First-principles data

Q: What does rVV10 give for HfZrTiS6 in Cm (remark: doubtful: the cell and its end members may not have kept one structure)?
A: The energy of mixing from HfZr2S6 and HfTi2S6 in the C2/m structure is 8.192 meV/atom.